c-In₂O₃, complex of oxygen-site carbon and indium-site germanium (C_O–Ge_In), in its lowest form at each charge
functional: HSE06 hybrid DFT
remark: not checked against measurements
lowest principal value of the force dipole tensor at defect charge q = +3, Fermi level at the top of the valence band (positive when it dilates the crystal): 0.7 eV
elastic dipole tensor, middle principal component, q = +3, EF at VBM, positive if the defect expands the lattice: 13.5 eV
maximum eigenvalue of the elastic dipole tensor Pij for q = +3 and EF = E_VBM (positive = expansive): 19.2 eV

adatom of Ni on free-standing pentagonal monolayer PdS₂
functional: rev-vdW-DF2
remark: depends on the cell's size; not checked against measurements
neutral defect formation energy referenced to fcc Ni: 1.40 eV

amorphous La2O3, reaction La-O + H2O → La-OH + H-O of one molecule with one La-O bond, at one 2.45 Å bond picked for a low transition state, with the attacked La bonded to 6 O, and the leaving O to 4 La at angles of 91°, 102° and 152° to the bond, before the molecule comes
functional: r2SCAN+rVV10
remark: a learned potential made the glass
QTAIM charge of the attacked La center: 2.10 e
net Bader charge on the departing O: -1.38 e

monoclinic ZrO₂ (space group P2₁/c, monoclinic), complex of zirconium-site germanium and zirconium-site hafnium (Ge_Zr–Hf_Zr), charge 0
functional: r2SCAN meta-GGA
remark: such values missed their lab check
O 1s binding-energy shift from the defect-free crystal in the initial-state approximation (average of 2 atoms 3.0 Å from the defect center): 0.12 eV
O 1s binding energy shift from the defect-free crystal in the initial-state approximation, for one atom 3.3 Å from the defect centre (lower value of 2 site types at this distance): 0.03 eV
O 1s BE shift vs. defect-free bulk in the initial-state approximation (single atom 3.3 Å from the defect centre, higher-valued of 2 environments at this distance): 0.21 eV
initial-state ΔBE(O 1s) vs. defect-free crystal (single atom at r = 3.7 Å from defect center): 0.00 eV
initial-state ΔBE(O 1s) vs. defect-free crystal (single atom at r = 4.3 Å from defect center): -0.65 eV

O vacancy with 2 N in place of 2 O beside it near the interface of amorphous HfO2 on monolayer WS2, 1.1 Å into the amorphous HfO2 from interface 1
functional: HSE06+D3(BJ)
remark: one site in one model; involves a charge at which two N have bonded as N2 or its anion; the defect moves or rebonds away from this site
total spin magnetization in charge state +4: 0.00 μB

4H-SiC (space group P63mc), Be on Si's site next to P on C's site, in its lowest form at each charge
functional: HSEsol
remark: not checked against measurements
relaxation volume of the defect with charge -1, electron chemical potential at the VBM: 8.9 Å3
relaxation volume ΔV_rel of the -1 charge state, Fermi energy at the conduction band edge: 8.6 Å3
linear strain dependence of the formation energy under in-plane biaxial tension on (001), defect charge -1, Fermi level pinned at the valence band edge: -201 meV/%
strain derivative of the defect formation energy for uniaxial stress along [100] (tensile strain positive), charge state -1, EF at the VBM, minimum over defect orientations: -84 meV/%
max ∂E_form/∂ε for [100] uniaxial stress, tension positive, maximum taken over orientations, charge state q = -1, εF = VBM: -76 meV/%

InAlP2 (P-4m2) with Be on 6.25% of the In sites (6.8×10²⁰ cm⁻³), ordered alloy, periodic array of neutral dopants, at the undoped r2SCAN lattice, no spin-orbit coupling
functional: HSE06 on r2SCAN geometries
remark: this method missed its lab check
optical effective mass m*_opt (undoped host, rigid bands, same hole concentration): 0.637 mₑ
unscreened intraband plasma energy ħω_p of the dopant-free host with the Fermi level rigidly shifted to the same hole density: 1.21 eV

t-phase HfO₂ (P42/nmc) with 6.25% Sc (cation-site basis) and 1.56% compensating O vacancies (O-site basis), clamped to the polar phase's (001) plane at 0% biaxial strain, in its own lowest orientation, one quasi-random Hf30Sc2O63 cell
functional: r2SCAN+rVV10
remark: the tetragonal cell is distorted, and is tetragonal only on average
CN_eff(Sc): 5.9
average bond length of O: 2.132 angstrom